Simulation summary

With PBEsol on r2SCAN+rVV10 geometries, we obtain for an isolated slab with 6 metal-atom layers built from bulk antipolar Pbca Hf0.5Zr0.5O2 in the (100) orientation (10.0 × 5.2 × 5.1 Å cell setting, Hf/Zr ordered in alternate layers, 1 O removed per 27 Å² of each surface and 2 F added per atom removed) (remark: not checked against measurements; the bare film is only metastable) an energy change from the bare film (per O replaced by 2 F, taking up HF and giving off H2O, negative if favorable) of -2.374 eV.

With PBEsol on r2SCAN geometries, we obtain for vanadium interstitial in amorphous Ru70Ta30 (largest interstitial voids as initial sites, relaxed, arithmetic mean over sites) (remark: not checked against measurements; a learned potential made the glass) a solution energy (against bulk V) of -0.44 eV.

Calculations on an N atom (bonded to 2 C and Hf, and to Ga of the surface) of intact adsorbed HfCp(NMe2)3 on clean (110) surface of GaAs (adsorbed at an areal density of 0.74/nm²) with r2SCAN ΔSCF on r2SCAN+rVV10 geometries (remark: its lab check passed, but had no case like this) yield a core-level N 1s binding energy (from the vacuum level of the adsorbate-free surface, calibrated to one measured line) of 403.47 eV.

Calculations on gaseous BMe2(SiMe3) (name: dimethyl(trimethylsilyl)borane) with PBE0-D3(BJ)//ωB97X-D3(BJ) (remark: not checked against measurements; more diffuse functions might bind the anion more; the ion is at best metastable) yield an adiabatic electron affinity of 0.01 eV and an anion vertical detachment energy of 0.33 eV.

With rev-vdW-DF2, we obtain for a GaSe monolayer on a polar single-layer CuBiP2Se6 substrate (polar layer strained into a √3×√3 on 1×1 coincidence cell at 30° rotation, its side without copper facing GaSe and its dipole pointing the opposite way) (remark: not checked against measurements) a valence band offset (GaSe's edge minus the polar layer's) of 0.142 eV, a valence band edge of GaSe relative to the vacuum below the polar layer of -5.525 eV, a conduction band offset (GaSe's edge minus the polar layer's) of 0.720 eV and a conduction band edge of GaSe relative to the vacuum below the polar layer of -3.718 eV.

With HSE06, we obtain for the Zn_Ga–Zn_Ga pair in wurtzite gallium mononitride (P6_3mc, hexagonal) (charge -1, spin 1/2, about Cs symmetry, nucleus: Ga with 4 N at 1.92 to 1.95 Å, 1.92 Å from the atom with the most spin) (remark: the isotropic part lacks core polarization) a principal ⁶⁹Ga hyperfine value (smallest in size) of -84.2 MHz, a principal ⁶⁹Ga hyperfine value (middle in size) of -85.1 MHz and a principal ⁶⁹Ga hyperfine value (largest in size) of -89.3 MHz.

With PBEsol, we obtain for the band of the Si-O stretch of O bonded to three Al and Si (mixed with the symmetric Al-O stretch of O bonded to three Al and Si; one mode per cell) at the reacting site after the step SiMe2(NMe2)2 → SiMe2(NMe2)* + NMe2* on bare α-Al2O3(0001) slab (slab model with a cell area of 1.4 nm²) (remark: not checked against measurements; other bonds also changed, which the equation doesn't show; the product may have lower forms) an infrared intensity (per cell, field normal to the surface) of 79 km/mol.

Calculations on Ta on Si's site at the 30° Shockley partial in Si (Fd-3m) (Burgers vector 1/6⟨112⟩, line along ⟨110⟩, glide plane (111), core structure: glide set, with its core atoms paired along the line, one defect per 15.4 Å of line) with HSE06 on r2SCAN geometries (remark: the same calculation in r2SCAN missed its lab check) yield a binding energy to the dislocation (positive if they attract, Fermi level 0.16 eV above the valence band) of 1.48 eV and a binding energy to the dislocation (positive if they attract, Fermi level 1.11 eV above the valence band) of 0.92 eV.

Calculations on the reaction Sc(N(CH3)2)* + H* → Sc* + HN(CH3)2* on Sc/Si-terminated ScSi(010) (axes c < a < b) with harmonic transition-state theory on RPBE//rev-vdW-DF2 (remark: the saddle is only one stage's, and another may be higher; DFT didn't follow the whole path) yield a log10 of the forward rate constant in s⁻¹ (200 °C, per site at unit coverages) of -6.5, a log10 of the forward rate constant in s⁻¹ (300 °C, per site at unit coverages) of -3.1, a log10 of the forward rate constant in s⁻¹ (400 °C, per site at unit coverages) of -0.7 and a log10 of the backward rate constant in s⁻¹ (300 °C, per site at unit coverages) of 8.1.

With CCSD(T)//ωB97X-D3(BJ), we obtain for the gas-phase ion-pair formation e⁻ + SiMe3(NEtMe) → SiMe3⁻ + NEtMe⁺ (rearranged) + e⁻ (remark: not checked against measurements) a thermochemical threshold energy at 0 K of 8.40 eV.

With r2SCAN+rVV10, we obtain for the etch step (*N)2(*NH)SnF + HF(g) + H2O(g) → (*N)2SnF2···*NH2 + H2O(g) (HF adding across the Sn-N back bond (to *NH), with H2O as the proton's relay; Sn in place of the reacting Si atom) on β-Si3N4(0001) with 6.0 NH2 and 6.0 NH per nm² (1.50 nm² cell) a zero-point correction to the activation barrier (from the adsorbed state) of -0.10 eV and a zero-point correction to the co-adsorption energy of both molecules before reaction of 0.17 eV.

With PBEsol, we obtain for diffusion of the pair of substitutional Mg and a vacancy on Si sites along the (112)[1-10] symmetric tilt grain boundary in C11b MoSi2 (remark: not checked against measurements) a migration barrier (along [1-10]) of 2.22 eV, a migration barrier (along [11-1]) of 3.37 eV, a migration barrier in the easiest direction minus the bulk's of 1.39 eV and a migration barrier in the easiest direction minus the bulk's, plus the segregation energy of -1.05 eV.

Calculations on the recoil ejection of H2O from the surface of SiO2(0001) (α-quartz) with 9.7 geminal silanols/nm², post-modified with 1.4 HF/nm² (H2O launched outward along the normal with 0.7655 eV, all its atoms at one velocity, no covalent anchoring, H topmost atom, cell area 1.44 nm², 0 K, one run) with r2SCAN molecular dynamics (remark: may be off, as the trajectory didn't conserve energy well) yield a magnetic moment within the H2O's atomic spheres (at 19.3 fs) of 0.00 μB, a magnetic moment within the H2O's atomic spheres (at 38.8 fs) of 0.00 μB, a magnetic moment within the H2O's atomic spheres (at 62.8 fs) of 0.00 μB and a magnetic moment within the H2O's atomic spheres (at 91.3 fs) of 0.00 μB.

Calculations on Cl at the Σ11 (113)[1-10] symmetric tilt grain boundary in bcc W (W-site substitution at the site of greatest compression, GB area per solute 1.00 nm²) with r²SCAN (remark: this method missed its lab check; the solute relaxes over 1 Å off that site) yield a segregation energy from a substitutional site in bulk W (negative if bound) of -2.75 eV.

Calculations on perovskite BaZrO3 with 1 Zr for Ba and 1 Ba vacancy in 8 formula units (lowest arrangement found, stress-free, space group Pmm2, pseudocubic axes a ≤ b ≤ c, single domain at 0 K and fixed strain) with LDA (remark: not checked against measurements; the cell is polar, so this may be a frozen ferroelectric's response) yield a permittivity between fields of ±1 MV/cm (along b) of 33.4, a polarization induced by 1 MV/cm (along b) of 2.87 μC/cm² and an energy density stored at 1 MV/cm (along b) of 1.43 J/cm³.

Calculations on interstitial H in amorphous In-Sn-Zn oxide (In:Sn:Zn = 1:1:1) (17 sampled sites that can trap electrons, Fermi level at the conduction band minimum) with HSE06 (relaxed in HSE06) (remark: a learned potential made the glass; not checked against measurements) yield a share of sites whose stable charge is +1 of 100 %.

With r2SCAN ΔSCF, we obtain for an O atom (neighbours Ga at 1.80 Å (which has 4 O), Ga at 1.92 Å (4 O), In at 2.21 Å (6 O); 3.4 Å from the defect) at an O vacancy holding one H (charge +1; as H on metal; the missing O was bonded to 1 In and 2 Ga; nearest metals Ga at 1.6 Å, In at 2.5 Å, Ga at 2.8 Å, Ga at 2.8 Å and In at 3.2 Å) in amorphous In-Ga-Zn-O (In:Ga:Zn = 2:3:1) (remark: not checked against measurements; a learned potential made the glass; includes a lasting rearrangement of the glass; without the cell's charged background, about 0.2 eV higher per unit of positive charge) a core-level O 1s binding-energy shift (relative to its element's mean in the defect-free film) of 0.02 eV.

Calculations on an N atom (in C4H13N2Si; bonded to 2 C and Si; accepting an H bond from O) of the adsorbed product of the step O-H* + SiH(NMe2)3 → O-SiH(NMe2)2* + HNMe2 on hydroxylated hexagonal (wurtzite) ZnO(10-10) with terminal OH at 3.0, bridging OH at 3.0 and H2O at 3.0 per nm² (adsorbed at an areal density of 0.75/nm²) with r2SCAN ΔSCF on r2SCAN+rVV10 geometries (remark: not checked against measurements; the product may have lower forms) yield a core-level N 1s binding-energy shift (relative to N bonded to 2 C and Si in gaseous SiH(NMe2)3) of -0.15 eV, an initial-state part of the N 1s shift (relative to N bonded to 2 C and Si in gaseous SiH(NMe2)3) of 0.81 eV and a final-state (screening) part of the N 1s shift (relative to N bonded to 2 C and Si in gaseous SiH(NMe2)3) of -0.96 eV.

With r2SCAN+rVV10, we obtain for Ta_2 on OH-covered monoclinic HfO2(-111) (terminal OH: 2.3 nm⁻², bridging OH: 2.3 nm⁻²) (most stable structure found, including reactions with the surface) (remark: this method missed its lab check; may include a change of the surface itself; it reacts with the surface, and a lower structure may well be missing) a binding energy per atom against isolated adatoms (positive if bound) of 1.32 eV.

With rev-vdW-DF2, we obtain for the TiSi2(111) surface reaction SiH2Cl2* → SiH2Cl* + Cl* (C54 structure, Si-terminated slab, 5.9 at./nm² of preadsorbed I) (periodic surface cell of 1.36 square nanometres) (remark: the layer has a lower arrangement that the search missed; the surface itself rearranges; counts from the reactant's rearranged layer; the saddle is mainly another motion than the bond's breaking) a Si-Cl distance in the transition state (breaking bond) of 3.27 Å, a magnitude of the transition state's imaginary frequency (rigid slab) of 57 cm-1, a net Bader charge on the adsorbate in the transition state of -0.86 e and a zero-point correction to the forward barrier of -0.05 eV.

With PBEsol ΔSCF on r2SCAN+rVV10 geometries, we obtain for a Si atom (in C4H13N2Si; bonded to H and 2 N, and to O of the surface) of the adsorbed product of the step O-H* + SiH(NMe2)3 → O-SiH(NMe2)2* + HNMe2 on (001)-oriented anatase TiO2 after surface hydroxylation (4.7 × 10¹⁴ terminal OH groups/cm²) (adsorbed at an areal density of 0.78/nm²) (remark: not checked against measurements; the real surface's full reconstruction is left out; the product may have lower forms) a core-level Si 2p3/2 binding-energy shift (relative to Si bonded to H and 3 N in gaseous SiH(NMe2)3) of 0.63 eV.

With RPBE, we obtain for diffusion of the pair of substitutional Cl and a vacancy on Ni sites along the (101) twin boundary in MnP-type NiSi (remark: not checked against measurements; the defect's lowest form includes an antisite, and might come apart) a segregation energy from the same defect in bulk NiSi (negative if bound) of -2.07 eV.

Calculations on the Ge_Zr–Si_Zr pair in m-zirconium(IV) oxide (charge +1, spin 1/2, about C1 symmetry, nucleus: Zr with 7 O at 2.00 to 2.44 Å, 2.12 Å from the atom with the most spin) with r2SCAN on HSE06 geometries (remark: the isotropic part is numerically unsure by about 3 MHz; the isotropic part lacks core polarization; in a test radical the isotropic part was over 25% off the all-electron value) yield an isotropic ⁹¹Zr hyperfine coupling a of 10.8 MHz.

With r2SCAN+rVV10, we obtain for the etch step CCl4(g) → CCl3 (on 2 Ti) + Cl (on 1 Ti), where the CCl3 is held only through its Cl, with no bond from its C to the surface (CCl4 breaking its C-Cl bond) on clean (100) surface of TiC (in-plane supercell area: 1.21 nm2) (remark: not checked against measurements) an adsorption energy before reaction (negative if bound) of -0.72 eV, a reaction energy (from the separated reactants to the product) of -0.60 eV and an energy of the same dissociation (from the separated reactants to its lowest product found, which may be bonded otherwise than in the equation) of -1.00 eV.

With r2SCAN+rVV10//rev-vdW-DF2, we obtain for Ir(cod)Cp adsorbed on Ir(111) precovered with 5.6 NH per nm² (1.61 nm² cell, cod: 1,5-cyclooctadiene) (remark: the same calculation in rev-vdW-DF2 missed its lab check on clean surfaces; the layer has a lower arrangement that the search missed; the search may have missed a lower arrangement of the layer) a formation energy (against Ir(cod)Cp(g)) of -1.27 eV.

Calculations on an O atom (neighbours Ga at 1.86 Å (which has 4 O), Ga at 1.89 Å (4 O), Ga at 1.98 Å (3 O); 3.29 Å from the defect) at an O vacancy (charge 0; the missing O was bonded to 2 In, 1 Ga and 1 Zn; nearest metals In at 1.7 Å, Ga at 1.8 Å, In at 2.7 Å, Zn at 2.7 Å and Ga at 3.6 Å) in amorphous In-Ga-Zn-O (In:Ga:Zn = 3:1:2) (1 eV broadening, energies calibrated against the measured ZnO peak) with r2SCAN with a full core hole (remark: such values missed their lab check; a learned potential made the glass) yield an onset of the O K-edge absorption (where the cross-section reaches 0.25 Mb) of 532.39 eV, a centroid of the O K-edge absorption (over 528 to 548 eV) of 538.53 eV, a peak energy of the O K-edge absorption (1st of 3 peaks) of 535.3 eV, a peak energy of the O K-edge absorption (2nd of 3 peaks) of 539.0 eV and a peak energy of the O K-edge absorption (3rd of 3 peaks) of 546.3 eV.

Calculations on HfSSe(S-Hf-Se)/ZrS2 on sliding AbC AbC → AbC BcA, HfSSe on top and its atoms listed from the bottom (stacking notation starts at the bottom, capitals mark anions, common in-plane lattice imposed on the layers) with rev-vdW-DF2 (remark: not checked against measurements; sensitive to the choice of valence shells) yield an interlayer binding energy (in AbC AbC stacking) of 19.06 meV/Å², a sliding barrier (out of AbC AbC stacking) of 30.28 meV per unit cell, a sliding barrier per area (out of AbC AbC stacking) of 2.600 meV/Å², a sliding barrier (out of AbC BcA stacking) of 2.63 meV per unit cell and a peak interlayer shear stress (out of AbC AbC stacking) of 473 MPa.

With r²SCAN, we obtain for a Zn atom (bonded to 3 O; to 4 O without the defect; 2.33 Å from the defect) at an O vacancy (charge +2; the missing O was bonded to 2 Ga and 1 Zn; nearest metals Zn at 2.3 Å, Ga at 2.9 Å, Ga at 2.9 Å, Zn at 3.0 Å and Zn at 3.2 Å) in amorphous Ga-Zn-O with Ga:Zn = 1:5 (remark: such values missed their lab check; a learned potential made the glass; includes a lasting rearrangement of the glass) a quadrupole coupling C_Q of ⁶⁷Zn of 48.9 MHz and a field-gradient asymmetry η of 0.50.

With r2SCAN+rVV10, we obtain for O2 adsorbed on bare tetragonal SrTiO3(001), SrO-ended (coverage 0.83 per nm², intact) (remark: the real surface's reconstruction is left out) a deformation energy of the surface of 0.02 eV, a deformation energy of the adsorbate of 0.01 eV, an interaction energy of the deformed adsorbate and surface of -0.25 eV, a nonlocal dispersion term of the adsorption energy of -0.10 eV, a zero-point energy change on adsorption of 0.01 eV and a highest harmonic wavenumber of the adsorbate of 1447 cm-1.

Calculations on the scission by aqueous HF2⁻ of the Hf–N bond in a HfF3-NH2 cluster modeling the oxidized surface of hafnium nitride (3 additional explicit water molecules, 1 M etchant, pathway in which the metal first binds the incoming group) with DLPNO-CCSD(T)/CBS//B3LYP-D4 plus ωB97M-V/SMD solvation (remark: this method missed its lab check; includes the metal's uptake of water; the metal may hold too few waters) yield a Gibbs energy of the product complex relative to the separated reactants (25 °C) of -232.9 kJ/mol.

Calculations on the step Rh(C8H12)* + O* → Rh(cyclo-CCH2CH2CHCHCH2CH2CH)* + OH* on Rh(100) (cod: 1,5-cyclooctadiene) with harmonic transition-state theory on optB88-vdW//rev-vdW-DF2 (remark: the same calculation in rev-vdW-DF2 missed its lab check on barriers) yield a log10 of the forward rate constant in s⁻¹ (200 °C, per site at unit coverages) of 4.8, a log10 of the forward rate constant in s⁻¹ (300 °C, per site at unit coverages) of 6.1, a log10 of the forward rate constant in s⁻¹ (400 °C, per site at unit coverages) of 6.9 and a log10 of the backward rate constant in s⁻¹ (300 °C, per site at unit coverages) of 5.9.

With rev-vdW-DF2, we obtain for the Sb_n cluster (n = 2) adsorbed on a 1T-phase SnS2 monolayer (lowest-lying isomer found, unreacted with the support) (remark: the same calculation in r2SCAN+rVV10 missed its lab check) a binding energy per atom against isolated adatoms (positive if bound) of 0.46 eV, an energy to detach one atom as an isolated adatom of 0.91 eV and a binding energy per atom against free atoms (positive if bound) of 1.96 eV.